r²SCAN predicts that TaMoAu in Cmmm (remark: doubtful: the cell and its end members may not have kept one structure) has an excess enthalpy over a mechanical mixture of Fmmm Ta$_{2}$Au and Fmmm Mo$_{2}$Au of -93.28 meV atom⁻¹.